At the r²SCAN level, N on O's site next to Ti on In's site in bixbyite In2O3 (Ia-3) shows an ε(2+/3+) − Ev of 0.30 eV and an ε(0/2+) − Ev of 0.96 eV.
At the DD-RSH-CAM level, a Ga antisite on the Al site (Ga_Al) in Al2Ga3P3S3 (Pmm2, No. 25) shows an ε(0/+) − Ev of 0.15 eV and an Ec − ε(0/+) of 2.81 eV.
According to HSE06, Mg-site Al (Al_Mg) in MgSrBaSi2O7 (P21, No. 4) has an ε(-/+) − Ev of 6.06 eV and an Ec − ε(-/+) of 0.24 eV.
According to DD-RSH-CAM, an O-site vacancy (V_O) in Y3LaO6 (C2, No. 5) (Wyckoff position 4c at (0.11, 0.4, 0.7)) (remark: further charges may be stable) has an ε(+/2+) − Ev of 3.97 eV, an Ec − ε(+/2+) of 2.59 eV, an ε(0/+) − Ev of 5.06 eV and an Ec − ε(0/+) of 1.50 eV.
At the r²SCAN+rVV10 with HSE06 band edges level, S-site F (F_S) in SnZnBaS4 (Fdd2, No. 43) (Wyckoff 16b, (x, y, z) = (0.13, 0.46, 0.88)) shows an ε(-/+) − Ev of 2.00 eV and an Ec − ε(-/+) of 1.41 eV.
According to HSE06, O-site N (N_O) in Zr3Ca2O8 (C2/m, No. 12) (crystallographic site 4i, (x, y, z) = (0.1, 0, 0.41)) has an ε(-/0) − Ev of 2.07 eV and an Ec − ε(-/0) of 3.32 eV.
At the r²SCAN with HSE06 band edges level, Si-site As (As_Si) in Ag4SiO4 (silver orthosilicate) (P42/n, No. 86) shows an ε(0/+) − Ev of 1.71 eV and an Ec − ε(0/+) of 0.14 eV.
At the HSE06 level, Ti-site Nb (Nb_Ti) in cubic strontium titanate (Pm-3m, No. 221) (remark: further charges may be stable; The perfect crystal gains by a distortion that a defect or a carrier set off in another calculation, so it is probably unstable at 0 K, and these numbers are for the undistorted form) shows an ε(0/+) − Ev of 3.34 eV and an Ec − ε(0/+) of 0.00 eV.